[r2SCAN+rVV10] borophosphosilicate glass with three B and two P to 14 Si (modelled as Si28B6P4O75), reaction P-O + H2S → P-SH + H-O of one molecule with one P-O bond, at one 1.56 Å bond picked as typical, with the attacked P bonded to 4 O, and the leaving O to 1 P and 1 Si at an angle of 134° to the bond, at the transition state (remark: the glass is a bond-switching model; other bonds change too; the highest of 2 saddles; a higher saddle may lie on the way): internuclear distance r between the attacked phosphorus and the leaving oxygen = 1.52 Å, distance between the attacked P and the S of the molecule = 3.03 Å, S(molecule)–H(transferred) distance = 3.98 Å, d(O_leaving–H_transferred) = 3.10 Å